First-principles data

monoclinic hafnia [P2₁/c], Os_Hf center, charge +2, spin 1, about C1 symmetry, nucleus: Hf with 7 O at 2.02 to 2.23 Å, 3.44 Å from the atom with the most spin by r2SCAN on HSE06 geometries → Voronoi spin population of the atom 0.004 electrons
4H-silicon carbide [P6₃mc], Hg_Si center, 4H polytype, charge -1, spin 1/2, on the hexagonal site of Si, about C1 symmetry, nucleus: C with 3 Si at 1.84 to 1.85 Å and 1 Hg at 2.22 Å, with the most spin by r2SCAN on HSE06 geometries → Voronoi spin population of the atom 0.378 electrons
Si (silicon), Bi_Si-v_Si, charge -1, spin 1, about C3v symmetry, nucleus: Si with 4 Si at 2.36 Å, 3.91 Å from the atom with the most spin, mean of 3 alike by PBEsol on HSE06 geometries → Voronoi spin population of the atom 0.021 electrons